r²SCAN+rVV10 run on GaZnAgTe3 (Cm, #8), (51-2) facet finished: surface energy per unit area = 0.41 J m-2
DFT (r2SCAN) run on Sr4SbAsO (P4/nmm, #129) finished: crystal density = 4.58 g/cm3, energy above the convex hull of competing phases = -1 meV atom⁻¹, cohesion energy = 4.04 eV atom⁻¹
DFT (r2SCAN) run on NdNiSi2 (Cmcm) finished: crystal density = 6.26 g/cm3, energy above the convex hull of competing phases = -32 meV atom⁻¹, DOS at the Fermi level = 0.40 per eV per atom
DFT (r2SCAN) run on CuCa2Si (R3m, #160) finished: bulk elastic modulus = 31 GPa
hybrid DFT (HSE06) run on ZnPtO3 (R-3) finished: calculated energy band gap = 3.34 eV
DFT (r2SCAN) run on Cr2MnNiY4O12 (P-1, #2), temperature: 300 finished: proportion of heat-carrying phonon scattering due to four-phonon interactions in an r2SCAN BTE calculation at 300 K = 5.2 %, r2SCAN BTE mean free path Λ_50 at 50% thermal conductivity accumulation at 300 K = 63.7 nm
r²SCAN+rVV10 run on Al2GaP3 (Cc, #9) finished: lattice thermal conductivity along the most conductive direction at 300 K (BTE, r2SCAN) = 40.12 W/m-K, increase in lattice thermal conductivity on isotopic purification at 300 K (dispersion-corrected r2SCAN) = 2.13 %
DFT (r2SCAN) run on ZnFe4 (Fmmm, #69) finished: crystal density = 7.94 g/cm3, energy above the convex hull of competing phases = 9 meV atom⁻¹, cohesion energy = 4.03 eV atom⁻¹, DOS at the Fermi level = 0.52 per eV per atom
DFT (r2SCAN) run on Co2La2Cl (P-6m2, #187) finished: heat of formation = -0.83 eV atom⁻¹
r²SCAN+D4 run on Li2SiSe3 (Cmc21) finished: volume = 22.7 A^3/atom
DFT (r2SCAN) run on RhSn (P213) finished: crystal density = 10.73 g/cm3, energy above the convex hull of competing phases = 26 meV atom⁻¹, cohesion energy = 4.77 eV atom⁻¹, DOS at the Fermi level = 0.22 per eV per atom
DFT (PBEsol) run on TiCu3Te4 (P-43m, #215), (211) facet finished: surface energy per unit area = 0.56 J m-2